Calculations on Ru-99 Mossbauer data on RuIrPd in P3m1, #156 with DFT-r2SCAN yield a mean IS (vs. metallic Ru) of -0.02 mm/s.
Calculations on RbBeScO3 in P21/m with DFT-r2SCAN yield an electron DOS effective mass of 0.75 m0, a conduction band effective density of states Nc at 300 K of 1.6e+19 cm⁻³, an energy separation to the next conduction band of 0.11 eV, a mh of 2.6 m0, a hole DOS effective mass of 4.4 m0 and a 300 K effective density of valence-band states NV of 2.3e+20 cm⁻³.